Calculated properties

Crystal & Symmetry & Case & Theory & Remark & Result \\
\hline
InGaZnO4 & P2/m & interstitial F next to interstitial F, Ga and Zn ordered in rows, charge -1, spin 1/2, about Cs symmetry, nucleus: O with 2 Ga at 1.91 Å and 1 Zn at 2.24 Å, part of the defect and with the most spin & r²SCAN on HSE06 geometries & this charge is never the stable one; in a test radical the isotropic part was over 25% off the all-electron value & isotropic ¹⁷O HFCC -87.2 MHz; electron–nuclear dipolar coupling constant T for ¹⁷O (A∥ = A$_{iso}$ + 2T) -110 MHz \\
a-InGaZnO (In:Ga:Zn = 5:1:3) & - & O atom (bonded to 2 In and 2 Zn at 2.02 to 2.13 Å), defect-free, quenched sample 3 & r2SCAN & such values missed their lab check; a learned potential made the glass & ¹⁷O C_Q -2.53 MHz; quadrupole asymmetry parameter η 0.75 \\
formation of the weakly bound complex SnH$_{2}$⁺ plus free PH$_{3}$ and 2 outgoing electrons by electron impact on gas-phase SnH$_{2}$(PH$_{3}$) & - & - & r²SCAN-D4//ωB97X-D3(BJ) & not checked against measurements & 0 K thermochemical limit for the reaction 8.55 eV \\
the gas-phase dissociative ionization e⁻ + FeCpH(CO) → FeCp(CO) + H⁺ + 2 e⁻ & - & - & B2GP-PLYP-D3(BJ)//ωB97X-D3(BJ) & not checked against measurements; spin-contaminated & 0 K thermochemical limit for the reaction 16.19 eV \\